According to hybrid DFT (HSE06), a Si vacancy with added H near the interface of HfO2/SiO2 on Si(001) (distance from interface 1 3.0 Å, within Si, upper (001) face adjoining SiO2) (remark: one site in one model; not checked against measurements) has an E_bind w.r.t. interstitial H lying 6.5 Å into the Si (ε_F = E_CBM of Si, positive if exothermic) of 1.97 eV.